Calculated properties

compound, case, theory, remark, result
Al(CH₃)₂Cl* dissociation to Al(CH₃)₂* and Cl* on the Al/Ni-terminated NiAl(110) surface at a preadsorbed CH₂CHCH₂ coverage of 3.2 nm⁻², cell cross-section 0.94 nm^2, rev-vdW-DF2, the saddle has no imaginary mode on a rigid slab, stretched Al-Cl bond length in the TS geometry (bond breaking) 3.63 Å; total net Bader charge of the adsorbed species in the TS geometry -0.22 e; ΔZPE‡ (forward) -0.02 eV
the reaction AlCl3* → AlCl2* + Cl* on Al-terminated Al3Ti(110) precovered with 15.0 F per nm², 1.4 nm² cell, rev-vdW-DF2, the saddle has no imaginary mode on a rigid slab; the surface itself rearranges; counts from the reactant's rearranged layer; may include a further rebuilding of the surface, stretched Al-Cl bond length in the TS geometry (bond breaking) 4.37 Å; total net Bader charge of the adsorbed species in the TS geometry 0.12 e; ΔZPE‡ (forward) 0.00 eV
reaction AlCl3* → AlCl2* + Cl* on Al-terminated θ-CuAl2(001) precovered with 2.2 hfac per nm², "1.83 nm² cell, hfac: hexafluoroacetylacetonate", rev-vdW-DF2, the surface itself rearranges; counts from the reactant's rearranged layer; the search may have missed a lower arrangement of the layer, "stretched Al-Cl bond length in the TS geometry (bond breaking) 3.01 Å; rigid-slab imaginary frequency at the first-order saddle point, given as a positive number 75 1/cm; ΔZPE‡ (forward) -0.02 eV"
formation of AlCl₂* and Cl* from AlCl₃* on the Al/Rh-terminated RhAl(110) slab at an initial coverage of 15.8 Rh* per nm², cell cross-section 1.01 nm^2, rev-vdW-DF2, -, "stretched Al-Cl bond length in the TS geometry (bond breaking) 2.51 Å; rigid-slab imaginary frequency at the first-order saddle point, given as a positive number 62 1/cm; total net Bader charge of the adsorbed species in the TS geometry 0.23 e; ΔZPE‡ (forward) -0.01 eV"